When BaZnH4 [F-43m] is calculated with HSE06 hybrid DFT, the calculated least direct gap is 3.67 eV.
We ran r2SCAN, quasi-harmonic to first order on CrHo2O6 [C2/c] and found that its mean linear thermal expansion at 300 K by r2SCAN is 12.3 10⁻⁶/K, its mean linear thermal expansion from 300 to 1000 K by r2SCAN is 13.4 10⁻⁶/K, its mean Grüneisen parameter at 300 K by r2SCAN is 1.83 and its thermal pressure coefficient at 300 K by r2SCAN is 4.78 MPa/K.
We ran DFT (PBEsol) on B2 ruthenium aluminide and found that its net moment is 0.00 μB per atom.
When Cl6Cs2MgMn [Fm-3m] is calculated with DFT-LDA, the reflectance at 58.4 nm by TDDFT is 13.9 %, the reflectance at 30.4 nm by TDDFT is 0.35 %, the depth of absorption at 58.4 nm by TDDFT is 10.2 nm, the depth of absorption at 30.4 nm by TDDFT is 141.9 nm and the depth of absorption at 30.4 nm over that at 58.4 nm is 13.9.